Calculated properties

Formula  Space group  Case  Method  Remark  Calculated Eg [eV]  expt.
vacancy-ordered double perovskite Cs₂SnCl₆  Fm3̄m  -  HSE06@PBE  -  4.03  band gap 3.9 eV (vacancy-ordered double perovskite)
Ti₆NiIn  Pm3̄  external pressure of 1.5 GPa  TM  -  0.00  -
SrNbO3  Pm-3m  on the lattice of SrRuO3  PBEsol  -  0.00  -
CoPdCu₄Zn₆  I4/mmm  -  HSE06  -  0.00  -
OsGa₂  Fddd  -  PBEsol  -  0.71  -
La₂Pt₃Pd₄  Fmmm  -  HSE06  -  0.00  -
TaMnIr₂  Pmmm  under biaxial strain of +0.75% in the (001) plane  PBEsol+DMFT  not the ground state  0.00  -
TiMnFe₂Ir₂Al₂  P4̄m2  ordering with P4̄m2 symmetry, 67% of pairs unlike  r2SCAN  -  0.00  -
4H-ZnS  P63mc  -1% uniaxial strain along [1-100]  B3PW91  -  3.54  unstrained ZnS (4H, P63mc): band gap 3.85 eV
Cs₂KRbMg₂Cd₂Sb₄  Fmm2  uniaxial strain ε = -1.2% along [100]  r2SCAN  -  0.62  -
Cd₇ZnSeTe₇  R3m  -  HSE06  -  1.24  -
WMo₂S₆  -  free-standing 2D crystal  evGW0@PBEsol  -  2.75  -